Calculated properties

According to rev-vdW-DF2//r2SCAN+rVV10, the reaction Zr(CF3COO)3* + F* → Zr vacancy + ZrF(CF3COO)3(g) at a top Zr atom (originally bonded to 6 F) on (100)-oriented β-ZrF4 surface (surface area of 1.54 nm² per cell) (remark: not checked against measurements) has a desorption energy of the etch product of 3.51 eV.
According to ωB97X-D3(BJ), gaseous TaH2F2 (name: difluorodihydridotantalum) has a Ta-H distance (center to ligand) of 1.751 Å, a Ta-F distance (center to ligand) of 1.864 Å, a F-Ta-F angle of 134 degrees, a F-Ta-H angle of 105 degrees and a H-Ta-H angle of 96 degrees.